{"formula": "Y6FeBr10", "sg": "P-1", "xc": "r2SCAN+rVV10", "closest Y–Fe contact distance [Å]": 2.53, "closest Y–Br contact distance [Å]": 2.78}
{"formula": "Pu2BrCl5", "sg": "Pm", "xc": "r2SCAN+rVV10", "closest Pu–Cl contact distance [Å]": 2.86, "closest Pu–Br contact distance [Å]": 3.02}